* Ir (iridium) (I4/mmm, #139), Re<sub>Ir</sub>, 1 of 36 replaced: PBEsol substitutional energy -0.74 eV
* WAlO4 (C2/m), Pb substituting for Al, 1 in 6: r2SCAN+rVV10 substitutional energy 7.79 eV
* PbSnSeTe (R-3m), As substituting for Te (next to 6 Pb), 1 in 8: PBEsol (remark: doubtful) substitutional energy 0.91 eV
* Mg<sub>7</sub>RuY<sub>3</sub> (P6<sub>3</sub>/mmc, #194), La<sub>Y</sub>, 1 of 12 replaced: PBEsol substitutional energy 0.08 eV